Calculated properties

PBEsol run on Mo, substitutional Ti, 1/32 substitution finished: mean density of states in a window of roughly ±0.4 eV centred on EF = 0.619 states/eV per atom
HSE12s run on SrAuSi (P-6m2) (remark: doubtful) finished: mean density of states in a window of roughly ±0.4 eV centred on EF = 0.442 states/eV per atom
mBJ run on Ca3SiO (Imma) finished: directional harmonic mean hole mass ⟨1/mh*⟩⁻¹ = 0.152 m_e
r²SCAN run on Sr2MoWO6 (C2/m) finished: mean density of states in a window of roughly ±0.4 eV centred on EF = 0.358 states/eV per atom
LDA run on Co-Pt-Cu compound CoPt₂Cu, (110) surface slab, roughly 8 Å in thickness, outermost Co sites occupied by Rh finished: mean density of states in a window of roughly ±0.2 eV centred on EF = 1.226 states/eV per atom, spin polarization near the Fermi level = -42.21 %, largest local magnetic moment (spin contribution) = 1.950 μB
PBEsol run on InGa5BAs7 (R3m), Sn substituting for In, 1 in 4 finished: lattice parameter a = 3.967 Å, lattice parameter c = 68.38 Å, ⟨d⟩ from the doped site to its 4 NNs = 2.592 Å, volume change per atom = 0.395 %
r²SCAN run on Zr₅N₅O₂ (C2/m), neutral O monovacancy, 36 atoms/cell finished: mean density of states in a window of roughly ±0.4 eV centred on EF = 0.154 states/eV per atom
TM run on HfZr3Ti4Al6 (Imm2) (remark: doubtful: it includes the strain energy of another functional's geometry) finished: E_mix (ref. Hf₂Ti₂Al₃ and Zr₂Ti₂Al₃, both P6/mmm) = 0.580 meV atom⁻¹
vdW-DF run on Hf₃ZrSeTe₇ (Cm), isolated sheet, layer number N = 1 (remark: doubtful: it includes the strain energy of another functional's geometry) finished: ΔHf = -0.9 eV/atom
HSE06 run on hexagonal Ga₂S₃ finished: calculated largest energy gap near the Fermi level = 2.910 eV, calculated HOMO-LUMO gap = 2.910 eV [experiment: Ga2S3 (α): optical gap 3.42 eV (77 K)]
mBEEF run on Cr-Al compound Cr₅Al₆ (Immm) (remark: not the ground state) finished: net spin moment = 1.3 μB/atom
r²SCAN run on AgNCS (P2₁/m) (remark: doubtful) finished: directional harmonic mean hole mass ⟨1/mh*⟩⁻¹ = 0.694 m_e
PBEsol run on cubic K₂GeF₆ (110) surface, 11.6 Å thick finished: electron affinity = 2.5 eV
PBEsol+DMFT run on TiPtSe3Te (P3m1) finished: highest long-lived on-site d-electron moment in the paramagnetic (PM) phase = 0.177 μB, largest unscreened (instantaneous) d-shell local moment = 1.472 μB
HSE06 run on lanthanum gallium aluminum oxide LaGa₃Al₄O₁₂ (Cm) finished: calculated bandgap energy = 4.4 eV
SevenNet-0 (machine-learned potential) run on Re₃Cl₈F (Cm), two widely spaced dopants (remark: doubtful: it includes the strain energy of another functional's geometry) finished: pair interaction energy (negative = attractive) = -0.160 eV
r²SCAN run on Ta-Mn-Al compound Ta₄Mn₅Al (P4/mmm), neutral Al monovacancy, 40 atoms/cell finished: mean density of states in a window of roughly ±0.4 eV centred on EF = 0.480 states/eV per atom, spin polarization near the Fermi level = -7.28 %, largest local magnetic moment (spin contribution) = 2.873 μB
rev-vdW-DF2 run on vanadium tungsten silicide VW₄Si₁₀ (Fmmm), neutral W monovacancy (site 2 of 2), 45 atoms/cell finished: mean density of states in a window of roughly ±0.4 eV centred on EF = 0.255 states/eV per atom
PBEsol run on Zr-Pd-Al compound Zr₂PdAl₃ (P6₃/mmc), Au on the Pd site, 1/6 substitution finished: ΔE_sub = 0.3 eV
r²SCAN run on L12 Fe₃Ga (311) surface, 6.5 Å thick finished: work function Φ = 4.4 eV
r²SCAN run on Ba-Al compound Ba₂Al (I4/mmm), Pb on the Al site, 1/9 substitution finished: mean density of states in a window of roughly ±0.4 eV centred on EF = 0.830 states/eV per atom
r2SCAN+D3(BJ) run on Sn₂PtS₃Se₃ (P3m1), Sb on the Sn site (site 2 of 2), 1/8 substitution finished: lattice parameter a = 3.708 Å, lattice parameter c = 17.47 Å, ⟨d⟩ from the doped site to its 6 NNs = 2.685 Å, volume change per atom = 0.320 %
SOGGA run on orthorhombic PdGe (110) surface, 6.1 Å thick (remark: doubtful: it includes the strain energy of another functional's geometry) finished: surface energy γ = 1.5 J/m2
r²SCAN run on SiSn (Cm), Ga on the Sn site (next to 4 Si), with 12.5% gallium finished: mean density of states in a window of roughly ±0.4 eV centred on EF = 0.148 states/eV per atom
SevenNet-0 (machine-learned potential) run on rubidium rhodium fluoride Rb₃RhF₆ (P-3m1) finished: volume = 24 Å^3/atom
TASK run on FrK2NbO4 (I-42m) finished: electron effective mass m* = 2.33 m_e
mBEEF run on RbAg3Se2 (P-3m1), Br substituting for Se, 1 in 12 (remark: doubtful: it includes the strain energy of another functional's geometry) finished: ΔE_sub = 0.8 eV
r²SCAN run on RuPd₅GeSi₂ (Amm2), neutral Pd monovacancy (site 1 of 3), 36 atoms/cell finished: mean density of states in a window of roughly ±0.4 eV centred on EF = 0.422 states/eV per atom
r2SCAN+SOC run on Hf-Ti-Pd compound Hf₃TiPd₂ (P4mm), (110) face, 9.1 Å thick finished: mean density of states in a window of roughly ±0.2 eV centred on EF = 0.837 states/eV per atom
BEEF-vdW run on Mg-Y-Ga compound Mg₂YGa₄ (C2/c) (remark: doubtful: it includes the strain energy of another functional's geometry) finished: ΔHf = -0.3 eV/atom
r2SCAN+rVV10 run on potassium manganese vanadium fluoride KMnVF₆ (P312), (11-20) face, 5.5 Å thick (remark: doubtful: it includes the strain energy of another functional's geometry) finished: surface energy γ = 0.5 J/m2
rMS-RPBEl run on Fe-Pt-Pd-Ni compound FePt₂Pd₂Ni₃ (P2/m) finished: calculated bandgap energy = 0.0 eV